DFT results

[r2SCAN+rVV10] monoclinic Cu2Al2Te3Se(11-1) slab [C2]: surface energy = 0.53 J/m²
[r²SCAN] hexagonal Ga2Mo6N9 [P-62m]: bulk modulus = 165 GPa